Simulation summary

With rev-vdW-DF2, we obtain for the band of the rock of CH2 bonded to C and N (mixed with the rock of CH3 bonded to C; the lower in wavenumber of 2 such; 3 modes per cell) at the reacting site after the step O-H* + Hf(NEtMe)4 → O-Hf(NEtMe)3* + HNEtMe on Si(100)-(2×1), with one OH and one H on each dimer, and every OH on the same side of the row (1.2 nm² cell) (remark: not checked against measurements; the product may have lower forms) a surface-normal component of the infrared intensity per cell of 2.9 km/mol.